DFT results

| Formula | Space group | System | Method | Remark | Result |
|---|---|---|---|---|---|
| tetragonal (P42/nmc) HfO2 with Sc on 6.25% of the cation sites and compensating vacancies on 1.56% of the O sites | - | clamped to the polar phase's (111) plane at -3% biaxial strain, in its own lowest orientation, one quasi-random Hf30Sc2O63 cell | DFT-LDA | the same calculation in r2SCAN+rVV10 missed its lab check; the tetragonal cell is distorted, and is tetragonal only on average | orientationally averaged static dielectric constant, clamped cell 20.7; static permittivity normal to the film at fixed strain, with its fourfold axis at about 55° to the film's normal 18.7; smallest eigenvalue of the static ε_r tensor at zero strain change 16.4; intermediate principal clamped static permittivity ε^S 21.4; highest principal static relative permittivity at constant strain 24.3 |
| the gas-phase dissociation ZnMe(dmae) → ZnMe + dmae | - | dmae: 2-dimethylaminoethoxo | PBE0-D3(BJ)//ωB97X-D3(BJ) | not checked against measurements | BDE at 0 K 3.93 eV |
| amorphous InGaZnO_x (In/Ga/Zn molar ratio 2/1/1) | - | In atom (neighbours O at 2.05, 2.15, 2.20 and 2.20 Å; H at 1.80 Å; nearest metal In at 3.28 Å; 1.8 Å from the defect) at interstitial H (charge -1; as H on metal; nearest metals In at 1.8 Å, Ga at 2.4 Å, In at 2.6 Å, In at 3.2 Å and Zn at 3.4 Å) | DFT (r2SCAN) | such values missed their lab check, which had only other elements; a learned potential made the glass; usually not the lowest form at this charge; includes a lasting rearrangement of the glass | ¹¹⁵In nuclear quadrupole coupling constant (C_Q) -233 MHz; EFG asymmetry parameter η 0.28 |
| the aqueous conversion of [Ca(OH)(H2O)6]⁺ (capped trigonal prismatic, singlet) to [Ca(OH)(H2O)5]⁺ (octahedral, singlet) | - | balanced by liquid water | ωB97M-V/SMD//B3LYP-D4 with no outer waters | not checked against measurements | standard Gibbs free energy change at 25 °C -6.0 kJ/mol |
| beta-gallia | - | vacancy–Ge defect pair (V_Ga–Ge_Ga), charge -2, on the Ga site with 4 O at 1.84 to 1.87 Å, atom: O with 3 Ga at 1.89 to 1.94 Å, 2.0 Å from the defect | HSE06 ΔSCF on r²SCAN geometries | such values missed their lab check | O 1s BE shift referenced to the same crystallographic site in the pristine host -1.96 eV; O 1s core-level shift with respect to the site-averaged pristine bulk value -1.86 eV |
| (0001)-oriented alpha-quartz SiO2 substrate with 9.7 geminal surface hydroxyls per nm² | - | ordered monolayer of the silanetriol C2H8O3Si (O-H* + R-Si(OH)3 → O-Si(OH)2R* + H2O, R = ethyl), coverage 4.87 molecules nm⁻², 1 per surface cell | rev-vdW-DF2 | not checked against measurements; the silanes aren't cross-linked | monolayer formation energy per molecule from the uncoated substrate and the vapor (negative values favorable) -0.53 eV; area-normalized reaction energy with respect to the uncoated substrate and the vapor (negative values favorable) -2.6 eV/nm² |
| SrNi3Ge2 | P63/mmc | (0001) top surface, current in that plane and perpendicular to [11-20], single crystal with fully diffuse surfaces | r²SCAN + a Boltzmann size-effect model | not checked against measurements; its bulk resistivity comes from a calculation that missed its lab check | 295 K resistivity of a 5 nm-thick film 10.4 μΩ cm; 295 K resistivity of a 10 nm-thick film 9.41 μΩ cm; 295 K resistivity of a 20 nm-thick film 8.93 μΩ cm |
| reaction Ti(N(CH3)2)2Cl2(g) + 1/2 [AlCl3]2(g) + 3/2 H2(g) → TiAl(s) + 2 CH3NCH2(g) + 5 HCl(g) | - | - | rev-vdW-DF2 | this method missed its lab check, putting depositions too far uphill | electronic energy change of the reaction, ΔE 8.98 eV; reaction Gibbs energy at 200 °C with all gaseous species at partial pressures of 1 bar 5.93 eV; reaction Gibbs energy at 300 °C with all gaseous species at partial pressures of 1 bar 5.37 eV; reaction Gibbs energy at 400 °C with all gaseous species at partial pressures of 1 bar 4.81 eV |
| gas-phase dissociation GaMePh → GaMe + Ph | - | - | PBE0-D3(BJ)//ωB97X-D3(BJ) | not checked against measurements | BDE at 0 K 1.88 eV |
| interstitial H in amorphous In-Ga-Zn oxide (In:Ga:Zn = 1:3:6) | - | - | DD-PBE0 | a learned potential made the glass; not checked against measurements; some of its traps are shallow in r2SCAN, and may ionise in a larger cell | standard deviation among sites of the thermodynamic charge transition level (+1/-1) 0.22 eV; spread (1σ) of the +1/-1 defect transition level over sites, once any downhill hop has occurred in each charge state 0.22 eV |
| SiH3 adsorbed on Si-terminated C54-TiSi2(111) precovered with 7.3 Cl per nm² | - | 1.36 nm² cell | rev-vdW-DF2 | the surface itself rearranges; the layer rearranges into a lower form than its reference; an adsorbed state may be short-lived; the layer has a lower arrangement that the search missed; may include a further rebuilding of the surface | minimum Si(ads)-Si(surf) bond distance 2.36 angstrom; Si–H bond distance in the adsorbate 1.49 angstrom |
| amorphous ZrO2 | - | one N2 molecule, at one cell's bottleneck, in a ring of 5 Zr and 5 O atoms, centred 1.2 Å from the nearest atom of the undisturbed glass, closest contact N to O 2.21 Å | PBE0-D3(BJ) on r²SCAN+rVV10 geometries | not checked against measurements; a learned potential made the glass; bonds of the glass change; for the intact gas, which may also react with the glass | overall permeation barrier along the optimal minimum-energy path (MEP) through the glass, referenced to the isolated gas species 5.17 eV; migration energy E_m (deepest site to the peak of the lowest-barrier path across the glass) 4.22 eV |
| Ru(10-15) slab with an Al(CH3) adsorbate layer | - | periodic surface cell of 1.35 square nanometres | r²SCAN+rVV10//rev-vdW-DF2 | not checked against measurements | average formation energy per adsorbate at a coverage of 0.7 nm⁻², relative to bulk Al and gas-phase CH4 and H2 -1.80 eV; average formation energy per adsorbate at a coverage of 3.0 nm⁻², relative to bulk Al and gas-phase CH4 and H2 -1.68 eV; average formation energy per adsorbate at a coverage of 4.4 nm⁻², relative to bulk Al and gas-phase CH4 and H2 -1.64 eV; average formation energy per adsorbate at a coverage of 8.9 nm⁻², relative to bulk Al and gas-phase CH4 and H2 -1.34 eV; average formation energy per adsorbate at a coverage of 11.8 nm⁻², relative to bulk Al and gas-phase CH4 and H2 -0.98 eV |
| MoSi2 deposition via Mo(CO)6(g) + Si2H6(g) → MoSi2(s) + 6 CO(g) + 3 H2(g) | - | - | CCSD(T) with measured sublimation enthalpies and rev-vdW-DF2's formation energy of the solid | - | reaction enthalpy ΔH at T = 298 K 0.42 eV |
| amorphous In-Zn oxide (In:Zn = 5:1) | - | O atom (neighbours Zn at 1.98 Å (which has 4 O), In at 2.09 Å (5 O), In at 2.30 Å (6 O), In at 2.31 Å (5 O); 2.71 Å from the defect) at interstitial H (charge -1; as H on metal; nearest metals In at 1.8 Å, In at 2.6 Å, In at 2.7 Å, In at 3.0 Å and In at 3.1 Å) | LAK on r²SCAN geometries | such values missed their lab check; a learned potential made the glass; usually not the lowest form at this charge | ¹⁷O quadrupolar coupling constant C_Q 3.04 MHz; EFG asymmetry parameter η 0.23 |
| gas-phase dissociation Hmmp → CH3OCHC(CH3)2OH + H | - | parent molecule: 1-methoxy-2-methyl-2-propanol | r²SCAN-D4//ωB97X-D3(BJ) | not checked against measurements | BDE at 0 K 3.85 eV |